compound; symmetry; case; functional; remark; result
HfNbCN; #99; -; DFT (r2SCAN); -; DOS within ~0.4 eV of EF 0.337 states/eV per atom
Y2Al3Si2; C2/m; Hf substituting for Y, 1 in 8; DFT (r2SCAN); -; DOS within ~0.4 eV of EF 0.259 states/eV per atom
Hf3VC2As2; P3m1; neutral V-on-Hf antisite (site 2 of 3), 32-atom cell; DFT (r2SCAN); -; DOS within ~0.4 eV of EF 0.420 states/eV per atom
TaTcIrAl; #216; -; r²SCAN+SOC; -; DOS within ~0.4 eV of EF 0.047 states/eV per atom
4Hb-TaSe2; P63/mmc; Li substituting for Ta (site 1 of 2), 1 in 12; HSE06+D3(BJ); -; DOS within ~0.4 eV of EF 0.440 states/eV per atom
IrPt4Pd3; #12; Pd-site Ag (next to 4 Pd and 8 Pt), 1 of 12 replaced; DFT-PBEsol; -; DOS within ~0.4 eV of EF 1.408 states/eV per atom
Sc5GeS5; #12; -; DFT (LDA); -; DOS within ~0.4 eV of EF 0.230 states/eV per atom
D019 WCo3; P63/mmc; Au substituting for Co, 1 in 18; r²SCAN+rVV10; -; "DOS within ~0.4 eV of EF 0.610 states/eV per atom; spin polarization near EF -0.27 %; net magnetic moment of the simulation cell (spin only) 11.14 μ_B; largest atomic spin magnetic moment 1.038 μ_B"
HfSi2; #11; -; DFT (r2SCAN); -; "DOS within ~0.4 eV of EF 0.268 states/eV per atom; GH 98.85 GPa; Young's modulus (Voigt–Reuss–Hill average) 238.1 GPa; νH 0.204; polycrystalline longitudinal elastic wave velocity vl 5.757 km/s; transverse elastic wave velocity in the polycrystal 3.510 km/s"
Zr2RuPt3Si4; #115; neutral Pt vacancy defect (5-fold site), simulation box of 30 atoms; hybrid DFT (HSE06); -; DOS within ~0.4 eV of EF 0.252 states/eV per atom
Ta4Mo4S2Se13I; #8; -; HSE06+D3(BJ); -; DOS within ~0.4 eV of EF 0.315 states/eV per atom
Ba2AgCu; #160; neutral Ba vacancy defect (site 1 of 2), simulation box of 28 atoms; DFT-PBEsol; -; DOS within ~0.4 eV of EF 0.759 states/eV per atom
La2Ir4InAs3; #115; -; r²SCAN-L; -; DOS within ~0.4 eV of EF 0.502 states/eV per atom
ZrNb2MoS8; #156; neutral Mo on the S site (site 4 of 8), simulation box of 36 atoms; DFT (LDA); doubtful: a label or description may not fit the structure that was computed; "DOS within ~0.4 eV of EF 0.429 states/eV per atom; spin polarization near EF -0.34 %; net magnetic moment of the simulation cell (spin only) 1.874 μ_B; largest atomic spin magnetic moment 1.540 μ_B"
Ti5Rh3; #193; neutral Rh vacancy defect, simulation box of 32 atoms; optPBE-vdW; -; DOS within ~0.4 eV of EF 1.358 states/eV per atom
Ti2Mo8Ge3Si3; #1; neutral Ti vacancy defect, simulation box of 32 atoms; DFT (r2SCAN); -; DOS within ~0.4 eV of EF 0.545 states/eV per atom